Simulation summary

1. beta-SiC, Cu incorporated on the Si sublattice, net spin 2 μB at charge +1 and 3 μB at charge 0: r²SCAN + one-dimensional multiphonon theory with HSE06 coupling (remark: the spin is unsure; such values missed their lab check badly, and real capture can be far faster) σ_p(T = 300 K) for direct multiphonon capture of a hole at a defect of charge 0 3.5e-15 cm²
2. diamond cubic Si (Fd-3m), interstitial Si, net spin 0 μB at charge 0 and 1 μB at charge -1: DD-r²SCAN + one-dimensional multiphonon theory with HSE06 coupling (remark: from an extrapolated curve; such values missed their lab check badly, and real capture can be far faster) electron trapping cross-section at room temperature, direct multiphonon mechanism, trap charge 0 before capture 2.9e-14 cm²
3. monoclinic HfO₂ (P2₁/c, monoclinic), La incorporated on the Hf sublattice adjacent to C incorporated on the O sublattice, on the O site with 3 Hf neighbours at a mean 2.08 Å, net spin 0 μB at charge +3 and 1 μB at charge +2: r²SCAN + one-dimensional multiphonon theory with HSE06 coupling (remark: it has rearranged away from the named sites; from an extrapolated curve; other routes probably dominate; depends on where the coupling is taken; such values missed their lab check badly, and real capture can be far faster) electron trapping cross-section at room temperature, direct multiphonon mechanism, trap charge +3 before capture 2.5e-20 cm²
4. alpha-quartz SiO₂ (P3₂21, trigonal), O vacancy adjacent to Mg incorporated on the Si sublattice, net spin 0 μB at charge 0 and 1 μB at charge -1, in a metastable form at charge -1: HSE06 + one-dimensional multiphonon theory (remark: one vibration describes it poorly; from an extrapolated curve; such values missed their lab check badly, and real capture can be far faster) electron trapping cross-section at room temperature, direct multiphonon mechanism, trap charge 0 before capture 6.1e-18 cm², electron trapping cross-section at 150 K, direct multiphonon mechanism, trap charge 0 before capture 6.6e-20 cm², electron trapping cross-section at 450 K, direct multiphonon mechanism, trap charge 0 before capture 4e-17 cm², electron capture coefficient C_n at room temperature by direct multiphonon capture, initial charge state 0 1e-10 cm³/s, E_σ for electron capture near 300 K, initial charge state q = 0 0.14 eV
5. corundum (Al₂O₃), O vacancy adjacent to C incorporated on the Al sublattice, net spin 1 μB at charge +2 and 0 μB at charge +1: r²SCAN + one-dimensional multiphonon theory with HSE06 coupling (remark: one charge is never the lowest (negative U); a lower electronic state was found; one vibration describes it poorly; other routes probably dominate; depends on where the coupling is taken; such values missed their lab check badly, and real capture can be far faster) electron trapping cross-section at room temperature, direct multiphonon mechanism, trap charge +2 before capture 2.1e-20 cm²
6. anatase TiO2 (I41/amd), Ni on Ti's site, net spin 1 μB at charge -1 and 2 μB at charge -2: r²SCAN + one-dimensional multiphonon theory with HSE06 coupling (remark: the carrier changes its orbital on the way; the host also self-traps holes; from an extrapolated curve; other routes probably dominate; such values missed their lab check badly, and real capture can be far faster) σ_p(T = 300 K) for direct multiphonon capture of a hole at a defect of charge -2 3.3e-17 cm²